1. AlN(0001), with NH2 on three in four of the top Al atoms and NH3 on the rest, carrying the product of N-H* + Ru(cymene)(chd) → N-Ru(cymene)(chd·H)*, reaction Ru(cymene)(chd·H)* + H2 → RuH(cymene)* + chd·H2, 10 Pa gas pressure, 1.00 nm² cell: transition-state theory on rev-vdW-DF2//r2SCAN+rVV10 (remark: not checked against measurements; a higher saddle may lie on the way; a lower path may exist; the polar slab has an unscreened field; the precursor's own reaction is doubtful; with estimated vibrations) log10 of the net turnover frequency in s⁻¹ at 150 °C, neglecting competing reactions -8.8, log10 of the net turnover frequency in s⁻¹ at 250 °C, neglecting competing reactions -6.1, log10 of the net turnover frequency in s⁻¹ at 350 °C, neglecting competing reactions -4.3, log10 of the net turnover frequency in s⁻¹ at 450 °C, neglecting competing reactions -3.0
2. a-MoO3 (4.1 OH nm⁻²), modelling the native oxide of molybdenum, bearing the surface product of O-H* + MoO2Br2 → O-MoO2Br* + HBr, reaction MoO2Br* + H2 → (MoO2Br·H2)* (with its H-H bond parted), 10 Pa gas pressure, 1.46 nm² cell: transition-state theory on r2SCAN+rVV10 (remark: not checked against measurements; a structure isn't fully relaxed; one patch of a glass that a learned potential made; the path was followed in a higher electronic state; the precursor's own reaction is doubtful; with estimated vibrations) log10 of the net turnover frequency in s⁻¹ at 150 °C, neglecting competing reactions -17.6, log10 of the net turnover frequency in s⁻¹ at 250 °C, neglecting competing reactions -13.8, log10 of the net turnover frequency in s⁻¹ at 350 °C, neglecting competing reactions -11.2, log10 of the net turnover frequency in s⁻¹ at 450 °C, neglecting competing reactions -9.3
3. a-TiO2 with a surface OH coverage of 4.1 per nm², reaction Ru(cymene)(chd) → Ru(cymene)* + chd (Ru(cymene)(chd) = (1,3-cyclohexadiene)(p-cymene)ruthenium), 10 Pa gas pressure, 1.46 nm² cell: transition-state theory on optB88-vdW//r2SCAN+rVV10 (remark: not checked against measurements; one patch of a glass that a learned potential made) Arrhenius activation energy for product desorption into the gas phase at 250 °C 0.87 eV, common logarithm of k_des in s⁻¹ for the volatile product at 250 °C 8.3
4. clean TiN (100) facet, reaction [C2H5S2]* + MoCl5 → Cl* + [C2H5S2]MoCl4* at a full inhibitor layer of 1,2-ethanedithiol (bound by ethanedithiol → C2H5S2* + ½ H2; 3.4 per nm²), less one molecule per cell,, 10 Pa gas pressure, 1.78 nm² cell: transition-state theory on rev-vdW-DF2//r2SCAN+rVV10 (remark: not checked against measurements; from a constrained structure, not a true saddle; no saddle was found; the reference layer relaxed to a lower form; with estimated vibrations) log10 of forward reaction events per site per second at 400 °C, disregarding the reverse reaction 4.1
5. silicon (100)-(2×1) surface in which every dimer carries one NH2 group and one hydrogen atom (NH2 always on the same side of the row), MoCl5 adsorbed on a full inhibitor layer of butanethiol (bound by BuSH + NH2* → C4H9S* + NH3; 3.4 per nm²), less one molecule per cell,, 1.18 nm² surface unit cell: optB88-vdW//r2SCAN+rVV10 (remark: not checked against measurements) molecular E_ads, negative for exothermic adsorption -1.39 eV
6. bare CoSi2(111), ending in a Si-Co-Si trilayer, reaction Hf(NMe2)4 → C8H23HfN4* + H* (by C-H scission; Hf(NMe2)4 = tetrakis(dimethylamido)hafnium) at a full inhibitor layer of aniline (bound by aniline → C6H6N* + H*; 3.6 per nm²), 1.10 nm² cell, gas at 10 Pa: transition-state theory on r2SCAN+rVV10 (remark: not checked against measurements; from a constrained structure, not a true saddle; the final products' energy is unknown; with estimated vibrations) log10 of the net turnover frequency in s⁻¹ at 150 °C, neglecting competing reactions -45.2, log10 of the net turnover frequency in s⁻¹ at 250 °C, neglecting competing reactions -38.3, log10 of the net turnover frequency in s⁻¹ at 350 °C, neglecting competing reactions -33.5
7. clean (111) surface of copper, reaction [C4H9S]* + AlEt3 → Et* + [C4H9S]AlEt2 (AlEt3 = triethylaluminium) at a full inhibitor layer of butanethiol (bound by BuSH → C4H9S* + ½ H2; 6.1 per nm²), 10 Pa gas pressure, 1.48 nm² cell: transition-state theory on r2SCAN+rVV10 (remark: not checked against measurements; a higher saddle may lie on the way; a surface atom is drawn up, over an unknown barrier; an inhibitor lifts off the surface, over an unknown barrier; an unconfirmed saddle; with estimated vibrations) log10 of the net turnover frequency in s⁻¹ at 150 °C, neglecting competing reactions -21.3, log10 of the net turnover frequency in s⁻¹ at 250 °C, neglecting competing reactions -16.9, log10 of the net turnover frequency in s⁻¹ at 350 °C, neglecting competing reactions -14.3
8. O-bound bis(tert-butylimido)(dimethylamido)molybdenum fragment from the reaction of Mo(NtBu)2(NMe2)2 with surface O-H (byproduct HNMe2) on amorphous Ta2O5 having 4.7 OH per nm², reaction Mo(NtBu)2(NMe2)* + H2 → MoH(NtBu)(NHtBu)(NMe2)*, 10 Pa gas pressure, 1.27 nm² cell: transition-state theory on rev-vdW-DF2//r2SCAN+rVV10 (remark: not checked against measurements; one patch of a glass that a learned potential made; the product can fall back, so it assumes a further step that takes 1 s; the reference surface relaxed to a lower form; the slab has a lower form; with estimated vibrations) log10 of the net turnover frequency in s⁻¹ at 150 °C, neglecting competing reactions -14.9, log10 of the net turnover frequency in s⁻¹ at 250 °C, neglecting competing reactions -12.4, log10 of the net turnover frequency in s⁻¹ at 350 °C, neglecting competing reactions -12.2, log10 of the net turnover frequency in s⁻¹ at 450 °C, neglecting competing reactions -12.2
9. a-SiO2 with a surface OH coverage of 4.1 per nm², reaction Co(CO)3(NO) → Co(CO)2(NO)* + CO, 10 Pa gas pressure, 1.45 nm² cell: transition-state theory on rev-vdW-DF2//r2SCAN+rVV10 (remark: this method missed its lab check on sticking probabilities; one patch of a glass that a learned potential made; the slab has a lower form) log10 of the net turnover frequency in s⁻¹ at 150 °C, neglecting competing reactions -10.8, log10 of the net turnover frequency in s⁻¹ at 250 °C, neglecting competing reactions -8.6, log10 of the net turnover frequency in s⁻¹ at 350 °C, neglecting competing reactions -7.1, log10 of the net turnover frequency in s⁻¹ at 450 °C, neglecting competing reactions -6.0
10. a-Si3N4 slab terminated by NH2 (4.3 nm⁻²) and NH (4.3 nm⁻²), reaction N-H* + Ru(EtCp)2 → N-Ru(EtCp)* + EtCpH (Ru(EtCp)2 = bis(ethylcyclopentadienyl)ruthenium) at a full inhibitor layer of (3-aminopropyl)triethoxysilane (bound by APTES → SiC9H22NO3* + H*; 1.7 per nm²), 1.16 nm² surface unit cell: rev-vdW-DF2//r2SCAN+rVV10 (remark: not checked against measurements; its edge-sharing tetrahedra may be unusually reactive; one patch of a glass that a learned potential made; the reference layer relaxed to a lower form; the slab has a lower form) energy of the adsorbed products relative to the separated reactants 1.65 eV
11. Si0.5Ge0.5(100)-(2×1), with one H on each dimer atom, reaction Ge-H* + Si3H8 → Ge-SiH(SiH3)2* + H2, 1.22 nm² cell, gas at 10 Pa: transition-state theory on HSE06-D3(BJ)//r2SCAN+rVV10 (remark: r2SCAN+rVV10 missed its lab check on sticking probabilities; one random arrangement of the alloy) log10 of the net turnover frequency in s⁻¹ at 150 °C, neglecting competing reactions -14.9, log10 of the net turnover frequency in s⁻¹ at 250 °C, neglecting competing reactions -12.1, log10 of the net turnover frequency in s⁻¹ at 350 °C, neglecting competing reactions -10.2, log10 of the net turnover frequency in s⁻¹ at 450 °C, neglecting competing reactions -8.7
12. clean (110) surface of molybdenum, (cyclopentadienyl)indium adsorbed on a full inhibitor layer of aniline (bound by aniline → C6H6N* + ½ H2; 2.6 per nm²), less one molecule per cell,, 1.54 nm² surface unit cell: r2SCAN+rVV10 minimum In(molecule)–Mo(surface) distance 2.73 Å, vertical distance of the precursor's In above the undisturbed layer's highest heavy atom 0.0 Å, net QTAIM (Bader) charge of the adsorbed species -0.79 e
13. clean (110) surface of tungsten, reaction C9H13O3Si* + H2O → SiPh(OMe)3 + OH* at a full inhibitor layer of trimethoxy(phenyl)silane (bound by SiPh(OMe)3 → SiC9H13O3* + ½ H2; 1.3 per nm²), 1.48 nm² surface unit cell: optB88-vdW//r2SCAN+rVV10 (remark: r2SCAN+rVV10 missed its lab check on layers' densities and losses; some of the layer's molecules broke further as it was packed) energy of the adsorbed products relative to the separated reactants -1.45 eV, ΔE, separated reactants → separated products 1.53 eV, E_des of the gaseous product 2.99 eV
14. a-InGaZnO4 with a surface OH coverage of 6.9 per nm², reaction Mo(PhEt)2 → Mo(PhEt)* + PhEt (Mo(PhEt)2 = bis(ethylbenzene)molybdenum), 1.16 nm² surface unit cell: optB88-vdW//r2SCAN+rVV10 (remark: r2SCAN+rVV10 missed its lab check on barriers; a lower path may exist; crowded by its periodic images; one patch of a glass that a learned potential made; the slab has a lower form) saddle-point energy relative to the isolated reactants -0.19 eV
15. amorphous HfO2 with 6.7 OH per nm², reaction [C6H5N]H* + ZnEt2 → [C6H5N]ZnEt* + C2H6 (ZnEt2 = diethylzinc) at a full inhibitor layer of aniline (bound by aniline + OH* → C6H6N* + H2O; 4.2 per nm²), 1.19 nm² cell, gas at 10 Pa: transition-state theory on HSE06-D3(BJ)//r2SCAN+rVV10 (remark: not checked against measurements; one patch of a glass that a learned potential made; with estimated vibrations) decadic logarithm of the rate coefficient in s⁻¹ for reaction out of the adsorbed state at 250 °C -5.8
16. bare TiC(100), reaction Ru(EtCp)2 → C14H17Ru* + H* (by C-H scission; Ru(EtCp)2 = bis(ethylcyclopentadienyl)ruthenium), 1.21 nm² cell: rev-vdW-DF2//r2SCAN+rVV10 (remark: r2SCAN+rVV10 missed its lab check on barriers; crowded by its periodic images) activation barrier relative to the adsorbed state 0.98 eV, saddle-point energy relative to the isolated reactants 0.13 eV